Calculated properties

InGaZnO4 (P2/m), Al on Ga's site next to a vacancy of Ga, Ga and Zn ordered in rows, charge -2, spin 1/2, about Cs symmetry, nucleus: O with 1 Al at 1.83 Å and 2 Zn at 2.08 Å, with the most spin by r²SCAN on HSE06 geometries -> C_Q(¹⁷O) -9.09 MHz, net spin within the atom's Voronoi cell 0.664 electrons
elementary step CH3CH2CH2CH2* + * → CH3CH2CH2CH* + H* on Co(0001) by rev-vdW-DF2 -> C-H separation at the saddle point for the dissociating bond 1.61 Å, modulus of the imaginary harmonic frequency of the transition structure on a rigid slab 813 cm⁻¹, q_Bader(ads) at the TS -0.43 e, ZPE correction to the forward barrier -0.11 eV
Ru vacancy in a stack of amorphous HfO2 between Ru(0001) electrodes, in the electrode's outer plane at interface 1, at a site bonded to 1 Hf + 9 Ru, 10.5×10¹³ per cm² by r2SCAN meta-GGA (remark: one site in one model; only its sign was checked against measurements) -> change in electron barrier height, ΔΦ_B,n (positive = higher EWF) -0.10 eV
bare AlN(10-10), C atom (bonded to 2 C and O, and to N of the surface) of intact adsorbed acetylacetone (enol), coverage 1.08 per nm² by HSE06 ΔSCF on r²SCAN+rVV10 geometries (remark: its lab check passed, but had no case like this; at best metastable, as a reacted form is lower) -> C 1s XPS binding energy referred to the vacuum level of the surface before adsorption and calibrated to a single measured peak 293.05 eV